According to ωB97X-D3(BJ), gaseous Pt(CO)3⁺ (doublet, cation of: tricarbonylplatinum) has a zero-point vibrational energy of 0.644 eV, a lowest harmonic vibrational frequency of 65 cm-1 and a largest harmonic wavenumber of 2329 cm-1. According to ωB97X-D3(BJ), gaseous InH3(PH3)⁻ (doublet, in loosely held pieces, anion of: trihydrido(phosphine)indium) has a zero-point vibrational energy of 1.116 eV, a lowest harmonic vibrational frequency of 50 cm-1 and a largest harmonic wavenumber of 2486 cm-1. According to ωB97X-D3(BJ), gaseous Si(NEt2)2 (name: bis(diethylamido)silicon) has a zero-point vibrational energy of 7.687 eV. At the ωB97X-D3(BJ) level, gaseous InH2(NEtMe) (name: (ethylmethylamido)dihydridoindium) shows a zero-point vibrational energy of 3.351 eV. At the ωB97X-D3(BJ) level, gaseous Al(acac)2⁻ (singlet, anion of: bis(acetylacetonato)aluminium) (remark: a ground state's spin is unsure) shows a zero-point vibrational energy of 6.093 eV. According to ωB97X-D3(BJ), gaseous In(CF3)3⁻ (doublet, anion of: tris(trifluoromethyl)indium) has a zero-point vibrational energy of 1.043 eV. According to ωB97X-D3(BJ), gaseous Ga(OAc)3⁺ (doublet, rearranged, cation of: tris(acetato)gallium) has a zero-point vibrational energy of 4.208 eV. According to ωB97X-D3(BJ), gaseous Zr(CH2Ph)Cl3 (name: (benzyl)trichlorozirconium) has a zero-point vibrational energy of 3.336 eV.